Computed values

InLaN2 (111) surface (Pnma, no. 62)
functional: r2SCAN meta-GGA
γ_surf: 1.32 J/m2

P3ReSi3 (0001) surface (R3m, no. 160)
functional: r2SCAN meta-GGA
γ_surf: 0.04 J/m2

BaPb26Se27 (110) surface (Fm-3m, no. 225)
functional: r2SCAN meta-GGA
γ_surf: 0.31 J/m2

perovskite N3TaTh (100) surface
functional: r2SCAN meta-GGA
remark: perhaps lowered by a distortion
γ_surf: 0.88 J/m2

OsIrSiP3 (Pm), (110) surface
functional: r2SCAN meta-GGA
γ_surf: 1.57 J/m2

AlBaGaSe4 (100) surface (I222, no. 23)
functional: r2SCAN meta-GGA
γ_surf: 0.25 J/m2

AgSn3Te4 (Pm-3m), (210) surface
functional: r2SCAN meta-GGA
γ_surf: 0.28 J/m2

LiWO2 (P-1), (011) surface
functional: r2SCAN meta-GGA
remark: may be polar
γ_surf: 1.93 J/m2